Simulation summary

Q: What does r²SCAN+rVV10 give for CoI3 in C2/m ([010] axis strained by +1.6%, remaining dimensions unchanged)?
A: The mean distance to the nearest neighbour is 2.597 Å, the shortest distance from I to its first shell of neighbours is 2.592 Å and the longest distance from I to its first shell of neighbours is 2.611 Å.